DFT results

With PBE0-D3(BJ) on r2SCAN+rVV10 geometries, we obtain for the reaction Hf-O + NH3 → Hf-NH2 + H-O of one molecule with one Hf-O bond in non-crystalline Hf2Si2O5N2 (at one 1.89 Å bond picked as typical, with the attacked Hf bonded to 3 O and 2 N, and the leaving O to 1 Si and 1 Hf at an angle of 157° to the bond) (remark: barely checked against measurements; a learned potential made the glass; probably about 0.2 eV too low, to judge by coupled cluster on molecules; the search is unsure in glasses with a metal; the attacked bond doesn't fully break) a saddle-point energy (isolated molecule + pristine glass taken as zero) of 1.82 eV and an activation energy relative to the molecule's lowest-energy state next to the bond of 2.44 eV.
Calculations on the etch step (*O)SiF3 + Cl(g) → *O• + SiClF3(g) (Cl• breaking the last Si-O back bond, from the Si side; once the site has reacted with 1 HF) on amorphous SiO2 with 4.1 F per nm² (at a site where one Si atom starts bonded to F at 1.56, F at 1.56, F at 1.57, O at 1.60 Å, 1.45 nm² cell) with ωB97M-V//r2SCAN+rVV10 (remark: r2SCAN+rVV10 missed its lab check on barriers; one patch of a glass that a learned potential made; one site of one small amorphous model; semilocal DFT tends to lower or remove radicals' barriers; the surface is metastable, as it has a lower form; without the halogen atom's spin-orbit coupling) yield a relative energy of the transition state, with the separated reactants as zero of 1.14 eV.
Calculations on the etch step (*Ge)2(*SiCl)SiCl + Cl(g) → (*Ge)(*SiCl)SiCl2 + *Ge• (Cl• breaking the Si-Ge back bond, from the Si side; Ge in place of two of the site's Si neighbours) on Si(100) 2×1 with both atoms of every dimer bearing one Cl (simulation cell with a 1.18 nm² cross-section parallel to the surface) with rev-vdW-DF2//r2SCAN+rVV10 (remark: r2SCAN+rVV10 missed its lab check on barriers; semilocal DFT tends to lower or remove radicals' barriers; the saddle covers only part of the step; the saddle may be that of another motion; without the halogen atom's spin-orbit coupling) yield a relative energy of the transition state, with the separated reactants as zero of -0.40 eV.
With PBE0-D3(BJ) on r2SCAN+rVV10 geometries, we obtain for the reaction B-O + HCl → B-Cl + H-O of one molecule with one B-O bond in BSG (Si30B8O72, B:Si = 4:15) (attack on B with 3 O ligands, at one bond of length 1.36 Å selected for a low TS, leaving O attached to 1 B and 1 Si at 138° relative to the bond) (remark: barely checked against measurements; the glass is a bond-switching model; probably about 0.2 eV too low, to judge by coupled cluster on molecules; the attacked bond doesn't fully break) a saddle-point energy (isolated molecule + pristine glass taken as zero) of 0.56 eV and an activation energy relative to the molecule's lowest-energy state next to the bond of 0.98 eV.
With r2SCAN on r2SCAN+rVV10 geometries, we obtain for the reaction Zn-O + H2 → Zn-H + H-O of one molecule with one Zn-O bond in non-crystalline InGaZnO4 (at one 1.99 Å bond picked for a low product, with the attacked Zn bonded to 4 O, and the leaving O to 1 Ga, 1 Zn and 1 In at angles of 100° and 116° to the bond) (remark: barely checked against measurements; a learned potential made the glass; other bonds change too; probably about 0.2 eV too low, to judge by coupled cluster on molecules; the search is unsure in glasses with a metal; reducing the cations instead may be far more favourable; includes a lasting rearrangement of the glass) a saddle-point energy (isolated molecule + pristine glass taken as zero) of 1.37 eV.
With r2SCAN+rVV10, we obtain for the reaction P=O + H2 → P(H)-OH of one molecule with one P=O bond in borophosphosilicate glass with three B and two P to 14 Si (modelled as Si28B6P4O75) (at one 1.45 Å bond picked for a low product, with the attacked P bonded to 4 O, and the double bond's O to 1 P) (remark: barely checked against measurements; the glass is a bond-switching model; other bonds change too; probably about 0.2 eV too low, to judge by coupled cluster on molecules) a saddle-point energy (isolated molecule + pristine glass taken as zero) of 2.05 eV and an activation energy relative to the molecule's lowest-energy state next to the bond of 1.72 eV.